formula	space group	method	result
tetragonal Zn<sub>4</sub>Pt<sub>5</sub>Co	P4/mmm, No. 123	DFT-r2SCAN	Co spin moment magnitude (with SOC) 2.23 μB; total spin moment (SOC included) 2.50 μB per formula unit
tetragonal Bi<sub>2</sub>Pd<sub>9</sub>Mn	P4/mmm, No. 123	DFT-r2SCAN	Mn spin moment magnitude (with SOC) 4.27 μB
trigonal CrCsTeO<sub>6</sub>	P312, No. 149	DFT-r2SCAN	Cr spin moment magnitude (with SOC) 0.94 μB
cubic AuAgTiMg	F-43m, No. 216	DFT-r2SCAN	Ti spin moment magnitude (with SOC) 0.46 μB
tetragonal Zn<sub>4</sub>CoHf<sub>5</sub>	P4/mmm, No. 123	DFT-r2SCAN	Co spin moment magnitude (with SOC) 1.58 μB; total spin moment (SOC included) 1.40 μB per formula unit
orthorhombic PtFe<sub>2</sub>Sc<sub>6</sub>	Immm, No. 71	DFT-r2SCAN	Fe spin moment magnitude (with SOC) 2.04 μB
K2NpTaO6	Fm-3m	DFT-r2SCAN	Np spin moment magnitude (with SOC) 1.68 μB
rhombohedral Cr<sub>4</sub>MnTe<sub>8</sub>	R-3m, No. 166	r2SCAN+rVV10	Mn spin moment magnitude (with SOC) 4.23 μB; Te spin moment magnitude (with SOC) 0.17 μB; total spin moment (SOC included) 16.02 μB per formula unit
monoclinic PuInBr<sub>4</sub>	C2/c, No. 15	r2SCAN+rVV10	Pu spin moment magnitude (with SOC) 4.62 μB; total spin moment (SOC included) 4.86 μB per formula unit
monoclinic NpFeSrO<sub>5</sub>	C2/c, No. 15	r2SCAN+U	Fe spin moment magnitude (with SOC) 3.30 μB; Np spin moment magnitude (with SOC) 0.98 μB; total spin moment (SOC included) 4.94 μB per formula unit
cubic PtPdTi<sub>6</sub>	Pm-3, No. 200	DFT-r2SCAN	Ti spin moment magnitude (with SOC) 0.40 μB; total spin moment (SOC included) 1.04 μB per formula unit
MnPd8Sn2	Immm	DFT-r2SCAN	Mn spin moment magnitude (with SOC) 4.22 μB
trigonal BiPtNi	P-3m1, No. 164	r2SCAN+rVV10	Ni spin moment magnitude (with SOC) 0.40 μB; total spin moment (SOC included) 0.37 μB per formula unit
tetragonal Zn<sub>3</sub>TiHf<sub>4</sub>	P4/mmm, No. 123	DFT-r2SCAN	Ti spin moment magnitude (with SOC) 1.21 μB
monoclinic IrCuBiO<sub>6</sub>	Pc, No. 7	r2SCAN+U	Cu spin moment magnitude (with SOC) 0.73 μB; Ir spin moment magnitude (with SOC) 0.67 μB
cubic MnMoSb	F-43m, No. 216	DFT-r2SCAN	Mo spin moment magnitude (with SOC) 0.18 μB; Mn spin moment magnitude (with SOC) 0.87 μB
monoclinic OsBeCaO<sub>5</sub>	C2/c, No. 15	DFT-r2SCAN	Os spin moment magnitude (with SOC) 0.73 μB
cubic InAuNi<sub>4</sub>	F-43m, No. 216	DFT-r2SCAN	Ni spin moment magnitude (with SOC) 0.50 μB; total spin moment (SOC included) 1.88 μB per formula unit
triclinic NiW<sub>3</sub>P<sub>6</sub>O<sub>24</sub>	P1, No. 1	r2SCAN+U	Ni spin moment magnitude (with SOC) 1.75 μB; total spin moment (SOC included) 0.09 μB per formula unit
monoclinic SnU<sub>2</sub>S<sub>6</sub>	C2/m, No. 12	r2SCAN+rVV10	U spin moment magnitude (with SOC) 1.12 μB
La4TiSn8	Pmm2	DFT-r2SCAN	Ti spin moment magnitude (with SOC) 0.93 μB
trigonal PuSrCsBr<sub>6</sub>	P-31c, No. 163	r2SCAN+rVV10	Pu spin moment magnitude (with SOC) 4.64 μB; total spin moment (SOC included) 4.86 μB per formula unit
tetragonal U<sub>2</sub>LiKS<sub>5</sub>	I4/mcm, No. 140	DFT-r2SCAN	U spin moment magnitude (with SOC) 1.74 μB
rhombohedral PuPbF<sub>6</sub>	R-3m, No. 166	DFT-r2SCAN	Pu spin moment magnitude (with SOC) 3.35 μB; total spin moment (SOC included) 3.84 μB per formula unit